At the r2SCAN level, LaAlGe2 (Cmcm) shows a colour CIELAB (L*) of 81, a colour CIELAB (a*) of 0.00, a colour CIELAB (b*) of 0.00 and a colour CIELAB (C*) of 0.00.
According to r2SCAN+rVV10, AgCuZnGeTe4 (I-4) has a colour CIELAB (L*) of 62, a colour CIELAB (a*) of -2, a colour CIELAB (b*) of -4 and a colour CIELAB (C*) of 5.
At the r2SCAN level, Zr6In2C (P4/mmm) shows a colour CIELAB (L*) of 77, a colour CIELAB (a*) of 1, a colour CIELAB (b*) of -2 and a colour CIELAB (C*) of 2.
According to r2SCAN, Nb3Ni20B6 (Fm-3m) has a colour CIELAB (L*) of 81, a colour CIELAB (a*) of 3, a colour CIELAB (b*) of 2 and a colour CIELAB (C*) of 3.
According to r2SCAN, YHfN2 (R-3m) has a colour CIELAB (L*) of 86, a colour CIELAB (a*) of -4, a colour CIELAB (b*) of 95 and a colour CIELAB (C*) of 95.
According to r2SCAN, Ni4Pt3 (Immm) has a colour CIELAB (L*) of 87, a colour CIELAB (a*) of 0.00, a colour CIELAB (b*) of 4 and a colour CIELAB (C*) of 4.
At the r2SCAN level, Sr2CuAg2 (C2/m) shows a colour CIELAB (L*) of 81, a colour CIELAB (a*) of -1, a colour CIELAB (b*) of 2 and a colour CIELAB (C*) of 2.
At the r2SCAN level, ScMgRh (Pnma) shows a colour CIELAB (L*) of 80, a colour CIELAB (a*) of 1, a colour CIELAB (b*) of 5 and a colour CIELAB (C*) of 5.
At the r2SCAN level, EuC2 (I4/mmm) shows a colour CIELAB (L*) of 42, a colour CIELAB (a*) of 14, a colour CIELAB (b*) of 14 and a colour CIELAB (C*) of 20.
According to r2SCAN, Ba2Zn2Al (C2/m) has a colour CIELAB (L*) of 75, a colour CIELAB (a*) of 3, a colour CIELAB (b*) of 0.00 and a colour CIELAB (C*) of 3.
According to r2SCAN, TiNi9Sb2 (P4/mmm) has a colour CIELAB (L*) of 80, a colour CIELAB (a*) of 3, a colour CIELAB (b*) of 1 and a colour CIELAB (C*) of 3.
At the r2SCAN level, HfCu2Zn10 (Fmmm) shows a colour CIELAB (L*) of 79, a colour CIELAB (a*) of 2, a colour CIELAB (b*) of 0.00 and a colour CIELAB (C*) of 2.
According to r2SCAN, Zr2MoGa (P4/mmm) has a colour CIELAB (L*) of 78, a colour CIELAB (a*) of 2, a colour CIELAB (b*) of 0.00 and a colour CIELAB (C*) of 2.
At the r2SCAN level, Ca3YAl8 (P3m1) shows a colour CIELAB (L*) of 80, a colour CIELAB (a*) of -1, a colour CIELAB (b*) of -1 and a colour CIELAB (C*) of 1.
According to r2SCAN, Zr3PbO (Cmcm) has a colour CIELAB (L*) of 76, a colour CIELAB (a*) of -1, a colour CIELAB (b*) of 4 and a colour CIELAB (C*) of 4.
According to r2SCAN, NiAs-type manganese antimonide (P63/mmc) has a colour CIELAB (L*) of 77, a colour CIELAB (a*) of -1, a colour CIELAB (b*) of 4 and a colour CIELAB (C*) of 5.
According to r2SCAN, CaAu8Ga2 (C2/m) has a colour CIELAB (L*) of 88, a colour CIELAB (a*) of -1, a colour CIELAB (b*) of 2 and a colour CIELAB (C*) of 2.
At the r2SCAN level, ZrNiAs (P63/mmc) shows a colour CIELAB (L*) of 76, a colour CIELAB (a*) of 0.00, a colour CIELAB (b*) of 5 and a colour CIELAB (C*) of 5.
At the r2SCAN level, SrPd2Sn2 (I4/mmm) shows a colour CIELAB (L*) of 74, a colour CIELAB (a*) of 5, a colour CIELAB (b*) of 12 and a colour CIELAB (C*) of 13.
At the r2SCAN level, YZn11Al (C2/m) shows a colour CIELAB (L*) of 87, a colour CIELAB (a*) of -1, a colour CIELAB (b*) of -2 and a colour CIELAB (C*) of 2.
According to r2SCAN, YPtGa6 (P4/mmm) has a colour CIELAB (L*) of 82, a colour CIELAB (a*) of 0.00, a colour CIELAB (b*) of 1 and a colour CIELAB (C*) of 1.
According to r2SCAN+rVV10, Ba4SbP (P4/mmm) has a colour CIELAB (L*) of 58, a colour CIELAB (a*) of 2, a colour CIELAB (b*) of -9 and a colour CIELAB (C*) of 9.
According to r2SCAN, Ca2Ni2Rh (Immm) has a colour CIELAB (L*) of 79, a colour CIELAB (a*) of 0.00, a colour CIELAB (b*) of 1 and a colour CIELAB (C*) of 1.
According to r2SCAN, Pd13Te3 (Fd-3m) has a colour CIELAB (L*) of 78, a colour CIELAB (a*) of 3, a colour CIELAB (b*) of 8 and a colour CIELAB (C*) of 8.